Simulation summary

PBEsol gives t-phase Hf0.5Zr0.5O2 (P42/nmc) with 6.25% La (cation-site basis) and 1.56% compensating O vacancies (O-site basis) (clamped to the polar phase's (111) plane at +1% biaxial strain, in its own lowest orientation, one quasi-random Hf15Zr15La2O63 cell) (remark: the same calculation in r2SCAN+rVV10 missed its lab check; the tetragonal cell is distorted, and is tetragonal only on average) a one third of the trace of the static dielectric tensor at fixed strain of 36.2, an out-of-plane static dielectric constant (constant strain, fourfold axis ~55° from the surface normal) of 29.8, a lowest eigenvalue of the clamped static dielectric tensor of 22.4, an intermediate principal low-frequency dielectric constant at constant strain, ionic plus electronic of 35.6 and a highest principal component of the static clamped-strain permittivity of 50.7.